According to r²SCAN, an In atom (bonded to 6 O; 3.69 Å from the defect) at interstitial H (charge +1; as a hydroxyl; nearest metals Zn at 2.4 Å, In at 2.5 Å, Zn at 2.7 Å, In at 2.7 Å and Ga at 3.0 Å) in a-InGaZnO (In:Ga:Zn = 2:1:3) (remark: not checked against measurements; a learned potential made the glass; includes a lasting rearrangement of the glass; without the cell's charged background, about 0.2 eV higher per unit of positive charge; with the core hole its sign may differ) has an initial-state In 1s binding-energy shift (relative to its element's mean in the defect-free film) of -0.26 eV and an initial-state In 1s binding-energy shift (relative to the same atom without the defect) of 0.08 eV. At the r²SCAN level, an In atom (bonded to 4 O; 3.04 Å from the defect) at interstitial H (charge +1; as a hydroxyl; nearest metals In at 2.4 Å, In at 2.6 Å, Ga at 2.8 Å, In at 2.8 Å and In at 3.0 Å) in amorphous In-Ga oxide (In:Ga = 3:1) (remark: not checked against measurements; a learned potential made the glass; includes a lasting rearrangement of the glass; without the cell's charged background, about 0.2 eV higher per unit of positive charge; with the core hole its sign may differ) shows an initial-state In 1s binding-energy shift (relative to its element's mean in the defect-free film) of 0.33 eV and an initial-state In 1s binding-energy shift (relative to the same atom without the defect) of 0.08 eV. According to r²SCAN, an In atom (bonded to 5 O; 3.21 Å from the defect) at interstitial H (charge -1; as H on metal; nearest metals Zn at 1.6 Å, Zn at 1.6 Å, Zn at 2.6 Å, Zn at 2.7 Å and Zn at 2.9 Å) in amorphous InZnO_x (In/Zn = 1/5) (remark: not checked against measurements; a learned potential made the glass; the structure isn't a minimum in HSE06; usually not the lowest form at this charge; includes a lasting rearrangement of the glass; without the cell's charged background, about 0.2 eV higher per unit of positive charge; with the core hole its sign may differ) has an initial-state In 1s binding-energy shift (relative to its element's mean in the defect-free film) of 0.08 eV and an initial-state In 1s binding-energy shift (relative to the same atom without the defect) of 0.12 eV. According to r²SCAN, an In atom (bonded to 5 O and 1 H; to 6 O without the defect; 2.17 Å from the defect) at an O vacancy holding one H (charge +1; as H on metal; the missing O was bonded to 4 In; nearest metals In at 2.2 Å, In at 2.2 Å, In at 2.4 Å, In at 2.6 Å and In at 3.6 Å) in amorphous InGaO_x (In/Ga = 2/1) (remark: not checked against measurements; a learned potential made the glass; without the cell's charged background, about 0.2 eV higher per unit of positive charge; with the core hole its sign may differ) has an initial-state In 1s binding-energy shift (relative to its element's mean in the defect-free film) of 0.09 eV and an initial-state In 1s binding-energy shift (relative to the same atom without the defect) of 0.52 eV. At the r²SCAN level, an In atom (bonded to 5 O; to 6 O without the defect; 2.39 Å from the defect) at an O vacancy (charge 0; the missing O was bonded to 3 In and 2 Zn; nearest metals In at 1.5 Å, In at 2.3 Å, In at 2.4 Å, Zn at 2.4 Å and Zn at 2.5 Å) in a-InGaZnO (In:Ga:Zn = 4:1:1) (remark: not checked against measurements; a learned potential made the glass; with the core hole its sign may differ) shows an initial-state In 1s binding-energy shift (relative to its element's mean in the defect-free film) of 0.09 eV and an initial-state In 1s binding-energy shift (relative to the same atom without the defect) of 0.40 eV. According to r²SCAN, an In atom (bonded to 6 O; 2.74 Å from the defect) at interstitial H (charge +1; as a hydroxyl; nearest metals Zn at 2.3 Å, Zn at 2.4 Å, In at 2.7 Å, Zn at 2.9 Å and Zn at 3.2 Å) in amorphous InZnO_x (In/Zn = 1/3) (remark: not checked against measurements; a learned potential made the glass; includes a lasting rearrangement of the glass; without the cell's charged background, about 0.2 eV higher per unit of positive charge; with the core hole its sign may differ) has an initial-state In 1s binding-energy shift (relative to its element's mean in the defect-free film) of -0.04 eV and an initial-state In 1s binding-energy shift (relative to the same atom without the defect) of -0.01 eV. According to r²SCAN, an In atom (bonded to 4 O; to 5 O without the defect; 2.72 Å from the defect) at an O vacancy (charge +2; the missing O was bonded to 4 In; nearest metals In at 2.2 Å, In at 2.5 Å, In at 2.6 Å, In at 2.7 Å and In at 3.1 Å) in a-InGaZnO (In:Ga:Zn = 3:1:1) (remark: not checked against measurements; a learned potential made the glass; without the cell's charged background, about 0.2 eV higher per unit of positive charge; with the core hole its sign may differ) has an initial-state In 1s binding-energy shift (relative to its element's mean in the defect-free film) of 0.02 eV and an initial-state In 1s binding-energy shift (relative to the same atom without the defect) of 0.03 eV. At the r²SCAN level, an In atom (neighbours O at 2.08, 2.14, 2.26, 2.29 and 2.32 Å; H at 1.85 Å; nearest metal In at 3.04 Å; 1.85 Å from the defect) at an O vacancy holding one H (charge -1; as H on metal; the missing O was bonded to 4 In; nearest metals In at 1.9 Å, In at 2.2 Å, In at 2.4 Å, In at 2.4 Å and In at 3.4 Å) in amorphous form of In2O3 (remark: not checked against measurements; a learned potential made the glass; it may ionize in a larger cell; metals trap two of the electrons, and in HSE06 such forms are almost never as stable as charge +1; includes a lasting rearrangement of the glass; without the cell's charged background, about 0.2 eV higher per unit of positive charge; with the core hole its sign may differ) shows an initial-state In 1s binding-energy shift (relative to its element's mean in the defect-free film) of -0.07 eV and an initial-state In 1s binding-energy shift (relative to the same atom without the defect) of 0.31 eV. According to r²SCAN, an In atom (bonded to 5 O; 3.87 Å from the defect) at an O vacancy holding one H (charge -1; as H on metal; the missing O was bonded to 1 Ga and 3 Zn; nearest metals Zn at 1.7 Å, Ga at 2.1 Å, Zn at 2.5 Å, Zn at 2.8 Å and In at 2.8 Å) in amorphous In-Ga-Zn oxide (In:Ga:Zn = 2:1:2) (remark: not checked against measurements; a learned potential made the glass; it may ionize in a larger cell; metals trap two of the electrons, and in HSE06 such forms are almost never as stable as charge +1; without the cell's charged background, about 0.2 eV higher per unit of positive charge; with the core hole its sign may differ) has an initial-state In 1s binding-energy shift (relative to its element's mean in the defect-free film) of -0.15 eV and an initial-state In 1s binding-energy shift (relative to the same atom without the defect) of -0.12 eV. At the r²SCAN level, an In atom (with a share of the trapped electrons; neighbours O at 2.14, 2.15 and 2.22 Å; nearest metal Zn at 2.69 Å; 3.23 Å from the defect) at an O vacancy holding one H (charge -1; as H on metal; the missing O was bonded to 2 In and 2 Zn; nearest metals Zn at 2.1 Å, Zn at 2.2 Å, In at 2.5 Å, In at 2.5 Å and In at 3.2 Å) in amorphous InZnO_x (In/Zn = 2/1) (remark: not checked against measurements; a learned potential made the glass; the structure isn't a minimum in HSE06; it may ionize in a larger cell; metals trap two of the electrons, and in HSE06 such forms are almost never as stable as charge +1; includes a lasting rearrangement of the glass; without the cell's charged background, about 0.2 eV higher per unit of positive charge; with the core hole its sign may differ) shows an initial-state In 1s binding-energy shift (relative to its element's mean in the defect-free film) of 0.45 eV and an initial-state In 1s binding-energy shift (relative to the same atom without the defect) of 0.73 eV. At the r²SCAN level, an In atom (bonded to 5 O; 3.17 Å from the defect) at an O vacancy (charge +2; the missing O was bonded to 2 In and 1 Zn; nearest metals Zn at 1.9 Å, In at 2.2 Å, In at 2.3 Å, In at 3.2 Å and In at 3.5 Å) in amorphous In-Ga-Zn oxide (In:Ga:Zn = 10:1:1) (remark: not checked against measurements; a learned potential made the glass; without the cell's charged background, about 0.2 eV higher per unit of positive charge; with the core hole its sign may differ) shows an initial-state In 1s binding-energy shift (relative to its element's mean in the defect-free film) of 0.62 eV and an initial-state In 1s binding-energy shift (relative to the same atom without the defect) of 0.24 eV. At the r²SCAN level, an In atom (bonded to 5 O; 3.76 Å from the defect) at an O vacancy (charge 0; the missing O was bonded to 4 In; nearest metals In at 1.9 Å, In at 2.3 Å, In at 2.5 Å, In at 2.7 Å and Zn at 3.1 Å) in amorphous In-Zn oxide (In:Zn = 5:1) (remark: not checked against measurements; a learned potential made the glass; it may ionize in a larger cell; with the core hole its sign may differ) shows an initial-state In 1s binding-energy shift (relative to its element's mean in the defect-free film) of -0.06 eV and an initial-state In 1s binding-energy shift (relative to the same atom without the defect) of 0.09 eV. According to r²SCAN, an In atom (bonded to 6 O; 3.76 Å from the defect) at an O vacancy holding one H (charge -1; as H on metal; the missing O was bonded to 2 In and 1 Ga; nearest metals In at 1.8 Å, In at 1.8 Å, Ga at 2.1 Å, In at 3.1 Å and Ga at 3.2 Å) in a-InGaZnO (In:Ga:Zn = 4:2:3) (remark: not checked against measurements; a learned potential made the glass; it may ionize in a larger cell; metals trap two of the electrons, and in HSE06 such forms are almost never as stable as charge +1; without the cell's charged background, about 0.2 eV higher per unit of positive charge; with the core hole its sign may differ) has an initial-state In 1s binding-energy shift (relative to its element's mean in the defect-free film) of 0.20 eV and an initial-state In 1s binding-energy shift (relative to the same atom without the defect) of -0.06 eV. According to r²SCAN, an In atom (bonded to 4 O and 1 H; to 5 O without the defect; 2.13 Å from the defect) at an O vacancy holding one H (charge +1; as H on metal; the missing O was bonded to 3 In; nearest metals In at 2.0 Å, In at 2.1 Å, In at 2.4 Å, Ga at 3.1 Å and Zn at 3.3 Å) in a-InGaZnO (In:Ga:Zn = 2:3:1) (remark: not checked against measurements; a learned potential made the glass; without the cell's charged background, about 0.2 eV higher per unit of positive charge; with the core hole its sign may differ) has an initial-state In 1s binding-energy shift (relative to its element's mean in the defect-free film) of 0.15 eV and an initial-state In 1s binding-energy shift (relative to the same atom without the defect) of 0.51 eV. At the r²SCAN level, an In atom (bonded to 6 O; 3.30 Å from the defect) at an O vacancy holding two H (charge 0; as two H on metals; the missing O was bonded to 1 In, 1 Ga and 1 Zn; nearest metals Ga at 1.8 Å, Zn at 1.9 Å, In at 2.2 Å, Ga at 3.2 Å and Ga at 3.5 Å) in amorphous In-Ga-Zn oxide (In:Ga:Zn = 3:2:1) (remark: not checked against measurements; a learned potential made the glass; with the core hole its sign may differ) shows an initial-state In 1s binding-energy shift (relative to its element's mean in the defect-free film) of 0.10 eV and an initial-state In 1s binding-energy shift (relative to the same atom without the defect) of 0.07 eV. According to r²SCAN, an In atom (bonded to 5 O and 1 H; to 6 O without the defect; 2.01 Å from the defect) at an O vacancy holding two H (charge +2; as one H on metal and a hydroxyl; the missing O was bonded to 2 In and 2 Zn; nearest metals Zn at 1.9 Å, In at 2.1 Å, Zn at 2.6 Å, In at 3.0 Å and In at 3.6 Å) in amorphous In-Zn oxide (In:Zn = 1:1) (remark: not checked against measurements; a learned potential made the glass; without the cell's charged background, about 0.2 eV higher per unit of positive charge; with the core hole its sign may differ) has an initial-state In 1s binding-energy shift (relative to its element's mean in the defect-free film) of 0.47 eV and an initial-state In 1s binding-energy shift (relative to the same atom without the defect) of 0.54 eV. According to r²SCAN, an In atom (bonded to 6 O; 3.89 Å from the defect) at an O vacancy holding one H (charge -1; as H on metal; the missing O was bonded to 2 In and 1 Ga; nearest metals In at 1.6 Å, Ga at 1.8 Å, In at 2.5 Å, Ga at 3.1 Å and Ga at 3.3 Å) in amorphous InGaO_x (In/Ga = 1/2) (remark: not checked against measurements; a learned potential made the glass; metals trap two of the electrons, and in HSE06 such forms are almost never as stable as charge +1; without the cell's charged background, about 0.2 eV higher per unit of positive charge; with the core hole its sign may differ) has an initial-state In 1s binding-energy shift (relative to its element's mean in the defect-free film) of -0.52 eV and an initial-state In 1s binding-energy shift (relative to the same atom without the defect) of -0.16 eV. At the r²SCAN level, an In atom (bonded to 6 O; 3.50 Å from the defect) at interstitial H (charge -1; as a hydroxyl; nearest metals Ga at 2.4 Å, Ga at 2.5 Å, In at 2.6 Å, In at 2.7 Å and Zn at 3.2 Å) in amorphous In-Ga-Zn oxide (In:Ga:Zn = 3:1:2) (remark: not checked against measurements; a learned potential made the glass; it may ionize in a larger cell; metals trap two of the electrons, and in HSE06 such forms are almost never as stable as charge +1; without the cell's charged background, about 0.2 eV higher per unit of positive charge; with the core hole its sign may differ) shows an initial-state In 1s binding-energy shift (relative to its element's mean in the defect-free film) of -0.12 eV and an initial-state In 1s binding-energy shift (relative to the same atom without the defect) of -0.03 eV. At the r²SCAN level, an In atom (bonded to 5 O; 2.80 Å from the defect) at interstitial H (charge +1; as a hydroxyl; nearest metals Ga at 2.4 Å, Ga at 2.7 Å, In at 2.8 Å, In at 2.8 Å and In at 2.8 Å) in amorphous InGaO_x (In/Ga = 1/1) (remark: not checked against measurements; a learned potential made the glass; without the cell's charged background, about 0.2 eV higher per unit of positive charge; with the core hole its sign may differ) shows an initial-state In 1s binding-energy shift (relative to its element's mean in the defect-free film) of 0.07 eV and an initial-state In 1s binding-energy shift (relative to the same atom without the defect) of 0.20 eV. At the r²SCAN level, an In atom (bonded to 5 O; 3.03 Å from the defect) at an O vacancy (charge 0; the missing O was bonded to 1 In and 2 Zn; nearest metals Zn at 1.6 Å, Zn at 1.6 Å, In at 2.1 Å, Zn at 2.8 Å and In at 3.0 Å) in amorphous In-Ga-Zn oxide (In:Ga:Zn = 1:1:2) (remark: not checked against measurements; a learned potential made the glass; with the core hole its sign may differ) shows an initial-state In 1s binding-energy shift (relative to its element's mean in the defect-free film) of -0.07 eV and an initial-state In 1s binding-energy shift (relative to the same atom without the defect) of 0.02 eV.